PET-OMATPES, in a cluster expansion on structures that the potential relaxed and DFT didn't gives L21 Co₂TiSn (pair: Sn Ti) an antisite concentration at 1000 K from a cluster expansion fitted to a machine-learned potential of 0.0 % and an ordering energy ΔE_ord (CE trained on ML potential energies) of 171 meV atom⁻¹.

PET-OMATPES, in a cluster expansion on structures that the potential relaxed and DFT didn't predicts that Co₂HfGe (space group Fm-3m, #225) (pair: Ge Hf) has an antisite concentration at 1000 K from a cluster expansion fitted to a machine-learned potential of 0.0 % and an ordering energy ΔE_ord (CE trained on ML potential energies) of 222 meV atom⁻¹.